- ZnO in the P63mc structure containing 5.9×10²⁰ molybdenum impurities per cubic centimeter on 1.39% of the zinc lattice positions, neutral dopant in a 3m configuration, repeated periodically, cell clamped at the dopant-free r2SCAN lattice, SO coupling ignored: r²SCAN (remark: not checked against measurements) Ē_d,maj − E_V of the lowest Mo d level in the CB 3.12 eV, onset of the lowest majority-spin Mo d-derived states in the conduction band above the VBM 2.95 eV, top of the lowest Mo d level for majority spin inside the conduction band, VBM-referenced 3.27 eV, occupancy of the lowest majority-spin Mo d resonance in the conduction band 0.0 %, localization on Mo of the lowest majority-spin Mo d level in the CB 49 %
- gas-phase ligand exchange NbCp(CO)4 + AlCl3 → NbCl(CO)4 + AlCpCl2: transition-state theory with Eckart tunneling on ωB97M-V//ωB97X-D3(BJ) (remark: not checked against measurements; in ωB97M-V at 300 °C it's limited by the products' separation, so only an upper bound; one step's saddle wasn't found in DFT) log10 of the per-collision reaction probability at 100 °C in the high-pressure limit -21.2, log10 of the per-collision reaction probability at 200 °C in the high-pressure limit -16.5, log10 of the per-collision reaction probability at 300 °C in the high-pressure limit -13.5, log10 of the per-collision reaction probability at 400 °C in the high-pressure limit -11.4
- amorphous In-Ga oxide (In:Ga = 1:5), O atom (bonded to 1 In and 2 Ga; 3.24 Å from the defect) at interstitial H (charge -1; as a hydroxyl; nearest metals Ga at 2.4 Å, Ga at 2.5 Å, In at 2.6 Å, Ga at 3.0 Å and Ga at 3.1 Å): r²SCAN (remark: such values missed their lab check; a learned potential made the glass; metals trap two of the electrons, and in HSE06 such forms are almost never as stable as charge +1) ¹⁷O quadrupole coupling C_Q (eQV_zz/h) 5.30 MHz, EFG asymmetry parameter η 0.31
- gaseous TaCl, name: tantalum monochloride: binary-encounter-Bethe (BEB) theory on G0W0 levels//ωB97X-D3(BJ) (remark: not checked against measurements; a ground state's spin is unsure) σ_ion (total, electron impact, 8 eV) 0.259 Å², σ_ion (total, electron impact, 10 eV) 1.41 Å², σ_ion (total, electron impact, 12 eV) 2.46 Å², σ_ion (total, electron impact, 15 eV) 4.25 Å², σ_ion (total, electron impact, 20 eV) 6.65 Å², σ_ion (total, electron impact, 30 eV) 9.11 Å²
- low-cristobalite SiO2(101) carrying 4.9 single (Q³) SiOH groups per 100 Å², reaction O-SnMe3* + NH3 → O-SnMe2(NH2)* + CH4 (co-reactant's ligand exchange; following O-H* + SnMe4 → O-SnMe3* + CH4; the grafted Sn is bonded to one O of the surface), in-plane supercell area of 1.63 nm²: transition-state theory on HSE06-D3(BJ)//r2SCAN+rVV10 (remark: r2SCAN+rVV10 missed its lab check on barriers; a higher saddle may lie on the way) base-10 logarithm of the forward reaction rate (s⁻¹ per vacant site) for the gaseous reactant at 1 Torr and 100 °C -13.0, base-10 logarithm of the forward reaction rate (s⁻¹ per vacant site) for the gaseous reactant at 1 Torr and 200 °C -9.9, base-10 logarithm of the forward reaction rate (s⁻¹ per vacant site) for the gaseous reactant at 1 Torr and 300 °C -7.8, base-10 logarithm of the forward reaction rate (s⁻¹ per vacant site) for the gaseous reactant at 1 Torr and 400 °C -6.4, log10(k_f/s⁻¹) at 100 °C starting from the adsorbed pre-reaction complex -11.2, log10(k_f/s⁻¹) at 200 °C starting from the adsorbed pre-reaction complex -6.4
- MgO (space group Fm-3m), substitutional Fe on the Mg site, charge +1, spin 5/2, about Oh symmetry, nucleus: Fe with 6 O at 2.05 Å, part of the defect and with the most spin: HSE06 (remark: transition-metal guests' couplings missed their lab check; the orbital term is left out, and may be large) ⁵⁷Fe hyperfine coupling constant A_1 (principal values A_1, A_2, A_3 in order of increasing magnitude) -21.0 MHz, ⁵⁷Fe principal HFCC (middle of the three by magnitude) -21.0 MHz, ⁵⁷Fe HFC tensor eigenvalue of greatest magnitude -21.0 MHz, core contribution to A_iso(⁵⁷Fe) -29.7 MHz
- fully OH-capped Si(111) (1:1 ratio of OH to top-layer Si), etch step (*Si)3Si(OH) + HF(g) + HF(g) → (*Si)2SiF(OH) + *SiH + HF(g) (HF breaking the Si-Si back bond, with a second HF as the proton's relay), simulation cell of 1.15 nm²: r2SCAN+rVV10 (remark: not checked against measurements) combined adsorption energy E_ads of both molecules in the pre-reaction complex (negative if favourable) -1.69 eV, overall reaction energy (isolated reactants to isolated products) -0.66 eV, ΔE_rxn (separated reactants → separated products, best site found) -0.85 eV, energy of reaction from infinitely separated reactants to surface-bound products prior to desorption -1.15 eV
- amorphous Ga-Zn oxide (Ga:Zn = 1:2), Ga atom (with a share of the trapped electrons; neighbours O at 1.83, 1.85 and 1.88 Å; nearest metal Zn at 2.70 Å; 1.62 Å from the defect) at an O vacancy (charge 0; the missing O was bonded to 1 Ga and 2 Zn; nearest metals Zn at 1.6 Å, Zn at 1.6 Å, Ga at 1.6 Å, Zn at 3.3 Å and Zn at 3.4 Å): r²SCAN (remark: such values missed their lab check; a learned potential made the glass; the sign means little, as η is near 1) gallium-71 quadrupolar coupling C_Q 5.5 MHz, EFG asymmetry parameter η 0.95
- zircon-type HfSiO4, substitutional Ti on the Hf site, spin-polarized, total moment 1 μB at charge state +1 and 0 μB at charge state 0: HISS (remark: the carrier changes its orbital on the way; from an extrapolated curve; such barriers missed their lab check, and real ones can be far lower) hole capture barrier E_b (classical, CCD, initial charge state q = 0) 0.18 eV, non-radiative hole-capture barrier by Marcus theory, starting from charge state 0 0.17 eV
- amorphous HfO2 on amorphous In3GaZn2O8, O atom (bonded to 1 W at 1.78 Å and 1 Ga at 1.90 Å with an angle of 133°; bonded to the added W; 2.4 Å into the amorphous In3GaZn2O8 from the interface) at W on In's site with added H (charge +4; 4.5 Å into the amorphous In3GaZn2O8 from the interface) in a stack: HSE06 ΔSCF (remark: atoms' shifts narrowly missed their lab check; one small model of the interface; includes a wider rearrangement of the stack) O 1s BE shift vs. the same atom without the defect 1.72 eV
- O vacancy with extra H and F, near the a-SiO2/a-InGaZnO4 interface, at a depth of 6.4 Å in amorphous InGaZnO4 from interface 1: HSE06 (remark: one site in one model; shallow levels aren't counted) thermodynamically stable charge state for all Fermi levels in the gap of amorphous InGaZnO4 2 e
- gaseous PCl2(NEtMe), name: dichloro(ethylmethylamino)phosphine: binary-encounter-Bethe (BEB) theory on G0W0 levels//ωB97X-D3(BJ) (remark: this method missed its lab check) maximum total ionisation cross section by electron impact 21.4 Å²
- the reaction SiHCl3* → SiCl3* + H* on Co/Si-terminated CoSi(100) precovered with 13.7 Si per nm², 1.17 nm² cell: harmonic transition-state theory on RPBE//rev-vdW-DF2 (remark: may be too fast, as any rise to the separated fragments isn't counted; the reactant is unbound in this method, so this means little) log10 of the forward rate constant in s⁻¹ at 200 °C 2.9, log10 of the forward rate constant in s⁻¹ at 300 °C 4.6, log10 of the forward rate constant in s⁻¹ at 400 °C 5.8
- bare Cu2O(111), Al atom (in C4H10AlO; bonded to O and C, and to 2 O of the surface) of reacted AlMe2(OiPr) (split into C4H10AlO (on Cu and O) and CH3 (on O)), coverage 0.81 per nm²: PBEsol ΔSCF on r2SCAN+rVV10 geometries (remark: not checked against measurements; another termination may be more stable; the surface is metastable, as it has a lower form; includes a rearrangement of the slab; other products may be lower) ΔBE(Al 2p3/2) vs. Al bonded to O and 2 C in AlMe2(OiPr) gas -1.03 eV
- substitutional P on the Si site with added H near the SiO2/Si(001) interface, 7.8 angstroms inside the silicon from interface 1: r²SCAN (remark: one site in one model; the passivant doesn't stay bonded at the defect; not checked against measurements) dissociation energy to release a free H atom with the Fermi level at the VBM of Si (positive if bound) 0.91 eV, binding energy relative to an isolated H atom with the Fermi level at Si midgap (positive = bound) 1.20 eV, binding energy E_b with respect to a free H atom (E_F at the Si CBM, E_b > 0 if bound) 1.57 eV
- β-Si3N4 (space group P63/m), B on Si's site next to Ti on Si's site, charge 0, spin 1/2, about Cs symmetry, nucleus: B with 4 N at 1.57 to 1.63 Å, part of the defect, 1.63 Å from the atom with the most spin: HSE06 (remark: in a test radical the isotropic part was over 25% off the all-electron value) isotropic hyperfine parameter a for ¹¹B -16.6 MHz, ¹¹B anisotropic hyperfine constant b (A∥ = a + 2b) 2.00 MHz
- 4H-SiC, N interstitial adjacent to substitutional Cl on the C site, ground-state structure at each charge state q: HSE06 (remark: not checked against measurements) Ω_rel for q = -1 with E_F at the valence-band maximum 17.2 Å³, relaxation volume in charge state -1 with the Fermi level at the conduction band minimum 16.8 Å³, change in formation energy per unit tensile biaxial strain in the (001) plane for charge state -1 with the Fermi level at the valence band maximum -543 meV/%, strain sensitivity of the defect formation energy under [100] uniaxial tensile stress, signed minimum over orientations (q = -1, Fermi level at VBM) -321 meV/%, strain coefficient of the formation energy (tension positive) for uniaxial loading along [100] with free lateral relaxation, most positive over orientations, charge -1, Fermi level at E_V -2 meV/%
- AlSb (space group F-43m), Cd_Al at the Al core of the 90° Shockley partial dislocation, Burgers vector 1/6⟨112⟩, line along ⟨110⟩, glide plane (111), core structure: glide set, with the double-period reconstruction, one defect per 17.5 Å of line: HSE06 on r2SCAN geometries (remark: not checked against measurements) most stable charge state at the dislocation core with the Fermi level at mid-gap -1 e, most stable charge state in the bulk with the Fermi level at mid-gap -1 e
- otherwise hydrogen-terminated Si(110) surface, reaction SnH3* + H* → SnH2* + H2(g) (elimination from an adsorbed fragment; the group's H leaves with the other site's H) at two bonded surface atoms (Ge-SnH3 and Ge-H), in-plane supercell area of 1.25 nm²: HSE06-D3(BJ)//r2SCAN+rVV10 with a ωB97M-V cluster correction (remark: not checked against measurements; the path's product lies well above the lowest) reverse energy barrier from the product state before desorption 0.40 eV
- LaF3 (0001) surface, ligand transfer F* + Ga(CH3)3 → CH3* + GaF(CH3)2, which hands CH3 to a top La atom (originally bonded to 9 F), surface area of 1.33 nm² per cell: r2SCAN+rVV10 (remark: the ligand ends on another atom) C···La distance in the product between the atoms meant to bond 3.61 Å
- wurtzite GaN (space group P63mc), O on N's site next to S on N's site, net spin 1 μB at charge +1 and 0 μB at charge 0: HSE06 (remark: one charge is never the lowest (negative U); the pair isn't bound at some charges; one vibration describes it poorly; such barriers missed their lab check, and real ones can be far lower) classical electron-capture energy barrier from the crossing of the configuration-coordinate curves, initial charge +1 0.19 eV, hole capture barrier E_b (classical, CCD, initial charge state q = 0) 0.97 eV
- reaction Ru(acac)3* → Ru(acac)2* + acac* on Ru(0001) predosed with 5.7 CO per nm², 1.59 nm² cell, acac: acetylacetonate: RPBE//rev-vdW-DF2 (remark: the path may rise further; only an estimate, as no saddle converged; the reactant is unbound in this method, so this means little) transition-state energy relative to the adsorbed reactant 1.78 eV
- surface reaction CHC_ads → CH_ads + C_ads at the Al/Ru-terminated (110) surface of RuAl: RPBE//rev-vdW-DF2 transition-state energy relative to the adsorbed reactant 1.17 eV
- interstitial B in a stack of amorphous HfO2 and amorphous SiO2 between TiN(001) electrodes with 1.7 more O per nm², 1.5 Å from the electrode's outer plane at interface 1 (with the amorphous HfO2), 8.6×10¹³ per cm²: r²SCAN (remark: one site in one model) Bader electron transfer from the defect to the electrode 1.68, d_min of the B atom (bond to O) 1.410 Å, Bader charge of the B atom 2.33 e
- interstitial H in amorphous In-Ga-Zn oxide (In:Ga:Zn = 5:1:3), mean over samples: r2SCAN + transition-state theory (remark: a learned potential made the glass; the activation energy is too high, to judge by measurements) log10 of the defect diffusion coefficient in cm²/s for charge state +1 at 100 °C -18.8, log10 of the defect diffusion coefficient in cm²/s for charge state +1 at 200 °C -15.1, log10 of the defect diffusion coefficient in cm²/s for charge state +1 at 300 °C -12.7
- gaseous MoCl4Br, name: bromotetrachloromolybdenum: binary-encounter-Bethe (BEB) theory on G0W0 levels//ωB97X-D3(BJ) (remark: not checked against measurements) electron-impact ionisation rate coefficient for Maxwellian electrons at kT = 2 eV 5.3e-16 m³/s, electron-impact ionisation rate coefficient for Maxwellian electrons at kT = 3 eV 4.8e-15 m³/s, electron-impact ionisation rate coefficient for Maxwellian electrons at kT = 5 eV 3.3e-14 m³/s, electron-impact ionisation rate coefficient for Maxwellian electrons at kT = 10 eV 1.7e-13 m³/s
- diamond(100)-(2×1), with one H on each dimer atom, after adsorbing 3.0 HF per nm², removal of one surface atom as CH2(g), 1.01 nm² cell: HSE06//r2SCAN+rVV10 (remark: not checked against measurements; a rebuilt layer, which a real surface needn't reach; an upper bound) lowest removal energy found among the sites, with any ligands supplied by the surface 6.17 eV
- In–As oxidation by Cl2(aq) in InAs modeled as the In(OH)2(H2O)-AsH2 cluster, 3 more waters included explicitly, 1 mol dm⁻³ etchant, oxidation proceeds stepwise: PBE0-D3(BJ)/SMD//B3LYP-D4 (remark: this method missed its lab check; no saddle was found, so a constrained structure stands in for it; includes the metal's uptake of water; the metal may hold too few waters) Gibbs free energy of TS2 (As–O bond formation) relative to the separated reactants at 25 °C -241.8 kJ mol⁻¹, Gibbs energy ΔG of the In–As bond-breaking transition state TS3 at 25 °C referenced to infinitely separated reactants -240.9 kJ mol⁻¹
- orthorhombic Hf0.5Zr0.5O2(100) on amorphous SiO2, O vacancy with 2 Al in place of Zr and Hf beside it (charge -2; 0.8 Å into the orthorhombic Hf0.5Zr0.5O2 from the interface; nearest its centre are Al at 1.9 Å, O at 1.9 Å and Al at 2.2 Å) in a stack: PBEsol on HSE06 geometries (remark: atoms' shifts narrowly missed their lab check; one small model of the interface; the alloy is an ordered stand-in; includes a wider rearrangement of the stack; atoms move off their sites) defect-induced O 1s core-level binding-energy shift without final-state effects, for an individual atom 1.9 Å from the defect centre -1.03 eV, defect-induced O 1s core-level binding-energy shift without final-state effects, for an individual atom 2.2 Å from the defect centre 0.01 eV, defect-induced O 1s core-level binding-energy shift without final-state effects, for an individual atom 2.3 Å from the defect centre -0.41 eV, initial-state O 1s core-level shift (CLS) in binding energy due to the defect for a single atom at 2.5 Å from its centre (lower in value of 2 inequivalent sites there) -0.61 eV, defect-induced O 1s BE shift without final-state effects (one atom 2.5 Å from the defect center, higher signed value of the 2 site types there) 0.17 eV, defect-induced O 1s core-level binding-energy shift without final-state effects, for an individual atom 2.6 Å from the defect centre -0.44 eV
- SiH4 on Si-precovered (13.7 nm⁻²), Si-terminated NbSi2(10-12), in-plane cell area 1.53 nm²: rev-vdW-DF2 (remark: this method missed its lab check on clean surfaces; the layer has a lower arrangement that the search missed) adsorption energy ΔE_ads (exothermic negative) -0.29 eV
- B diffusion along the coincidence interface of W(110) with N-terminated TiN(111), 14:13 lattice match, 0.8° rotation, strains of 0.8% and -2.2% in TiN: r²SCAN (remark: this method missed its lab check; an idealized interface) interstitial B E_m ∥ [-111] 2.90 eV, interstitial B E_m ∥ [1-12] 2.90 eV
- amorphous-phase Hf2Si2O5N2, reaction Si-O + H2 → Si-H + H-O of one molecule with one Si-O bond, one representative site, d(Si–O) = 1.63 Å, ∠Si–O–Si = 132°, attacked Si bound to 1 O + 3 N, leaving O to 2 Si: r2SCAN on r2SCAN+rVV10 geometries (remark: barely checked against measurements; a learned potential made the glass; probably about 0.2 eV too low, to judge by coupled cluster on molecules; the search is unsure in glasses with a metal; the highest of 2 saddles; the attacked bond doesn't fully break; a higher saddle may lie on the way; the search may have missed a lower form) saddle-point energy (isolated molecule + pristine glass taken as zero) 2.45 eV, transition-state energy above the molecule's lowest state beside the bond 2.55 eV